Cs3NaTc2O8 (C2/m) by DFT-HSE06 → sizes of the largest moments within atomic spheres (Tc) 0.41 μB
Bi2CoO5 (C2/c) by DFT-HSE06 → sizes of the largest moments within atomic spheres (Co) 2.85 μB, sizes of the largest moments within atomic spheres (O) 0.15 μB
C5H9CuNO5 (P-1) by DFT-HSE06 → sizes of the largest moments within atomic spheres (Cu) 0.76 μB
Cs3SrMn2Cl9 (P-3m1) by DFT-HSE06 → sizes of the largest moments within atomic spheres (Mn) 4.48 μB
TlHg2PdF8 (P-1) by DFT-HSE06 → sizes of the largest moments within atomic spheres (Pd) 0.64 μB
K2InMoF6 (Pmmn) by DFT-HSE06 → sizes of the largest moments within atomic spheres (Mo) 1.68 μB
AgTa2Se2S4 (C2/m) by DFT-HSE06 → sizes of the largest moments within atomic spheres (Ag) 0.17 μB, sizes of the largest moments within atomic spheres (Se) 0.16 μB, sizes of the largest moments within atomic spheres (S) 0.11 μB
FrUBr6 (R-3m) by DFT-HSE06 → sizes of the largest moments within atomic spheres (U) 1.16 μB
RbCoMoCl6 (C2) by DFT-HSE06 → sizes of the largest moments within atomic spheres (Co) 2.68 μB, sizes of the largest moments within atomic spheres (Mo) 2.12 μB
CoRhSb2 (P-3m1) by DFT-HSE06 → sizes of the largest moments within atomic spheres (Co) 1.65 μB, sizes of the largest moments within atomic spheres (Rh) 0.12 μB
Fe2RhO6 (P4_2/mnm) by DFT-HSE06 → sizes of the largest moments within atomic spheres (Fe) 3.73 μB, sizes of the largest moments within atomic spheres (Rh) 0.78 μB
Li3Cd2PtO6 (C2/m) by DFT-HSE06 → sizes of the largest moments within atomic spheres (Pt) 0.37 μB
NaPd(SO4)2 (C2/m) by DFT-HSE06 → sizes of the largest moments within atomic spheres (Pd) 0.64 μB
Na2Cd2OsO6 (C2/m) by DFT-HSE06 → sizes of the largest moments within atomic spheres (Os) 0.93 μB
Cu5MnBr12 (C2/m) by DFT-HSE06 → sizes of the largest moments within atomic spheres (Mn) 4.49 μB, sizes of the largest moments within atomic spheres (Cu) 0.57 μB, sizes of the largest moments within atomic spheres (Br) 0.16 μB
SnVF4 (Cmmm) by DFT-HSE06 → sizes of the largest moments within atomic spheres (V) 2.27 μB